Calculations on LuB2C2 [P4/mbm] (r2SCAN-relaxed structure) with DFT-r2SCAN yield a product ρλ of resistivity and mean free path (constant mean free path, along a) of 15.7 ×10⁻¹⁶ Ω m², a product ρλ of resistivity and mean free path (constant mean free path, along c) of 14.3 ×10⁻¹⁶ Ω m² and a product ρλ of resistivity and mean free path (constant mean free path, from the conductivity's mean over directions) of 15.2 ×10⁻¹⁶ Ω m². With RPBE, we obtain for LaNi2Si [R-3m] (remark: not checked against measurements) a product ρλ of resistivity and mean free path (constant mean free path, along a) of 9.12 ×10⁻¹⁶ Ω m², a product ρλ of resistivity and mean free path (constant mean free path, along c) of 25.3 ×10⁻¹⁶ Ω m² and a product ρλ of resistivity and mean free path (constant mean free path, averaged over directions) of 11.6 ×10⁻¹⁶ Ω m².